DFT results

HISS run on m-HfO2, Si substituting for Hf, net spin 1 μB at charge +1 and 0 μB at charge 0 (remark: such values missed their lab check) finished: PL FWHM (0 K, electron capture, initial charge +1) = 0.63 eV
rev-vdW-DF2 run on Ni-terminated δ-Ni2Si(100) with Cu substituted for one Ni atom 4.4 Å below the surface, axes b < a < c finished: Cu height above the topmost atoms of the clean surface = -4.37 Å, off-center displacement of Cu = 0.10 Å, distance from the copper atom to its nearest silicon neighbor = 2.42 Å, distance from the copper atom to its nearest nickel neighbor = 2.52 Å, q_Bader(Cu) = 0.02 e, max. host atom displacement = 0.08 Å
r2SCAN meta-GGA run on CdTe (#216), 30° partial dislocation of Shockley type, Burgers vector 1/6⟨112⟩, line along ⟨110⟩, glide plane (111), core structure: shuffle set, without the glide set's core column, dipole array with cores 21 Å apart (remark: the same calculation in HSE06 missed its lab check; the cell has little or no gap, so it may not be converged; bands overlap or are partly filled) finished: HOMO position above bulk E_v, both cores considered, bulk bandgap 1.17 eV = 0.86 eV, lowest unoccupied state above the bulk valence band maximum, over both dislocation cores, for a bulk band gap of 1.17 eV = 0.86 eV
ωB97M-V//ωB97X-D3(BJ) run on gas-phase dissociative ionization e⁻ + WO2Me2 → W(O)Me2⁺ + O + 2 e⁻ (remark: not checked against measurements) finished: 0 K thermochemical limit for the reaction = 14.95 eV
LAK ΔSCF on r2SCAN geometries run on amorphous InGaZnO4 of low density (5.24 g/cm³), In atom (neighbours O at 2.02, 2.05, 2.15, 2.19 and 2.26 Å; nearest metal Ga at 2.88 Å), defect-free, quenched sample 6 (remark: not checked against measurements; a learned potential made the glass) finished: In 3d chemical shift in binding energy, referenced to the average of all In sites in the defect-free film = 0.24 eV
PBEsol ΔSCF on r2SCAN+rVV10 geometries run on hydroxylated rutile SnO2(110), with 4.7 terminal OH and 4.7 bridging OH per nm² (remark: its lab check passed, but had no case like this) finished: vacuum-referenced O 1s XPS binding energy of the interior component at a depth of roughly 7 Å (calibrated to a single measured peak) = 535.94 eV
rev-vdW-DF2 run on the reaction PO* → O* + P* on Si-terminated NbSi2(10-12) (remark: this method missed its lab check) finished: intrinsic activation energy of the surface step, from the adsorbed reactant = 0.15 eV
r2SCAN+rVV10 on rescaled rev-vdW-DF2 geometries run on F_Si defect 1.9 Å beneath the Co/Si-terminated (110) surface of CoSi2 (remark: the same calculation in rev-vdW-DF2 missed its lab check on pure metals; metastable, as the impurity lies over 1 eV lower away from the site) finished: substitutional formation energy E_f (μ_F from gaseous HF minus 1/2 H2, μ_Si from bulk solid Si) = 3.46 eV, energy of the impurity at this site relative to the same kind of site 3.8 Å deep (negative means more stable here) = 0.34 eV
r2SCAN meta-GGA run on a-In–Ga–Zn–O with cation ratio In:Ga:Zn = 2:1:1, O atom (bonded to 1 In, 2 Ga and 1 Zn; 3.06 Å from the defect) at an O vacancy holding one H (charge +1; as H on metal; the missing O was bonded to 2 Ga and 1 Zn; nearest metals Ga at 1.9 Å, Zn at 1.9 Å, Ga at 2.4 Å, Ga at 2.4 Å and Ga at 3.4 Å) (remark: not checked against measurements; a learned potential made the glass; without the cell's charged background, about 0.2 eV higher per unit of positive charge; with the core hole its sign may differ) finished: initial-state O 1s binding energy relative to the average for oxygen in the defect-free film = 0.80 eV, initial-state O 1s core-level shift (CLS) from the same atom's binding energy in the pristine structure = 0.05 eV
HSE06 on r2SCAN geometries run on In2O3 in the Ia-3 structure with 3.12% substitution of In by Y (9.5×10²⁰ cm⁻³), periodic array of neutral dopants, site beside 6 O, at the undoped r2SCAN lattice, site symmetry 2, no spin-orbit coupling (remark: this method missed its lab check; another form is close in energy, and other methods may prefer it) finished: calculated shift in bandgap energy from the undoped to the doped crystal (host-like band edges) = 0.111 eV
DD-PBE0 on HSE06 geometries run on monoclinic ZrO2 (P21/c), N on O's site, charge +2, spin 1/2, on the O site with 3 Zr at a mean 2.09 Å, about C1 symmetry finished: combined contribution of all nitrogen atoms to the net spin magnetisation = 0.77 electrons, combined contribution of all oxygen atoms to the net spin magnetisation = 0.23 electrons, combined contribution of all zirconium atoms to the net spin magnetisation = 0.01 electrons
transition-state theory on ωB97M-V//r2SCAN+rVV10 run on six-coordinate site of α-AlF3(01-12), ligand transfer F* + BCl3 → Cl* + BFCl2, which hands Cl to a top Al atom (originally bonded to 6 F; already with 2 Cl in place of as many F), 1.92 nm² cell (remark: r2SCAN+rVV10 missed its lab check on barriers; a higher saddle may lie on the way; the barrier may be largely the molecule's release from another site; the products lie above the transition state) finished: common logarithm of the reaction frequency per free site in s⁻¹ at 250 °C, gas supplied at 1 Torr = -15.5, common logarithm of the reaction frequency per free site in s⁻¹ at 350 °C, gas supplied at 1 Torr = -12.7, log10 of the rate coefficient in s⁻¹ for crossing the activation barrier from the adsorbed state, 150 °C = -19.7, log10 of the rate coefficient in s⁻¹ for crossing the activation barrier from the adsorbed state, 250 °C = -13.3, log10 of the rate coefficient in s⁻¹ for crossing the activation barrier from the adsorbed state, 350 °C = -9.0